First-principles data

formula, symmetry, system, functional, remark, result
ScHf₃N, Pm-3m, (221) surface, DFT (r2SCAN), -, surface energy 1.95 J/m²
LaZn₁₁, I4₁/amd, (100) surface, DFT (r2SCAN), -, surface energy 1.19 J/m²
Pr₃Si₂, P4/mbm, (001) surface, DFT (r2SCAN), -, surface energy 1.11 J/m²
Mg5ZnN4, Pmmn, -, DFT (r2SCAN), -, net moment 0.00 μB per atom
CaMg₂Pt, Cmcm, -, DFT (r2SCAN), -, shear modulus 24 GPa; Young's modulus 61 GPa
BaCdGeTe₄, Ama2, -, DFT (r2SCAN), -, bulk modulus 24 GPa
Rb₂Zn₅As₄, Cmcm, temperature: 300, Boltzmann equation in r2SCAN, -, "mean lattice thermal conductivity at 300 K by the Boltzmann equation in r2SCAN 1.45 W/(m K); lattice thermal conductivity in its worst direction at 300 K by the Boltzmann equation in r2SCAN 1.10 W/(m K); ratio of the best direction's lattice thermal conductivity to the worst's at 300 K by the Boltzmann equation in r2SCAN 1.50; mean width of the phonons, as a share of their frequency, at 300 K by the Boltzmann equation in r2SCAN 4.83 %; share of the lattice thermal conductivity that is tunnelling between modes at 300 K by the Boltzmann equation in r2SCAN 18.98 %"
SrPdCu, Imma, (103) surface, DFT (r2SCAN), -, surface energy 0.78 J/m²
CaCu₉Sn₄, I4/mcm, -, DFT (r2SCAN), -, energy of formation -0.12 eV per atom
Bi₈In₄CrNb₃O₂₈, P1, (011) surface, DFT (r2SCAN), -, surface energy 0.67 J/m²
VOs, Pm-3m, -, DFT (r2SCAN), -, density 14.69 g/cm³; energy above competing phases 13 meV/atom; cohesive energy 6.72 eV/atom; states at Fermi level 0.76 per eV per atom
Zn₂SiS₄, I-4, -, DD-RSH-CAM, -, computed band gap by DD-RSH-CAM 4.45 eV
ScNiBN, P4/nmm, -, DFT (r2SCAN), -, shear modulus 115 GPa; Young's modulus 293 GPa
LuAg₂, I4/mmm, -, r2SCAN+rVV10, -, net moment 0.00 μB per atom
HfSi₂₆C₂₇, F-43m, (110) surface, DFT (r2SCAN), -, surface energy 3.01 J/m²
Y₂ZnGe₃, Pnma, -, DFT (r2SCAN), -, density 6.09 g/cm³; energy above competing phases 4 meV/atom; cohesive energy 4.29 eV/atom; states at Fermi level 0.17 per eV per atom
WGe₂, Pnma, (102) surface, DFT (r2SCAN), -, adsorption energy of H by r2SCAN -0.43 eV; adsorption energy of OH by r2SCAN -0.819 eV; adsorption energy of H less that of OH by r2SCAN 0.39 eV
CuGe₂As₃, Cc, (101) surface, DFT (r2SCAN), "on the second side of (101), next to As and Ge", energy of H2's fragments side by side in r2SCAN -0.97 eV
Sn2Te2Se, R-3m, -, r2SCAN+rVV10, -, volume 29.8 Å³ per atom
Zr₃Ga₃Al, C2/m, -, r2SCAN+rVV10, -, net moment 0.00 μB per atom
Lu2Mo3O12, Pbcn, (100) surface, RPBE, -, adsorption energy of H by RPBE 0.94 eV
CaCrO₄·H₂O, Pbca, -, DFT (r2SCAN), with most of the surface rearranged, elongation of the equilibrium shape 1.06; flatness of the equilibrium shape 1.081; mean surface energy of the equilibrium shape 0.45 J/m²; formation energy of a 5 nm particle -1.986 eV per atom; sphericity of the equilibrium shape 0.95
Y4SnS2, Cmcm, -, DFT (r2SCAN), -, energy of formation -1.60 eV per atom
Al₈Ge, I4/mmm, (301) surface, DFT (r2SCAN), -, surface energy 0.84 J/m²